| Crystal | Symmetry | Case | Functional | Remark | Conduction-band effective mass [m₀] |
|---|---|---|---|---|---|
| AlInO₃ | R3c | - | PBEsol | - | 0.28 |
| ScPb2NbO6 | Amm2 | -1.5% biaxial strain in the (001) plane | r²SCAN | doubtful | 1.00 |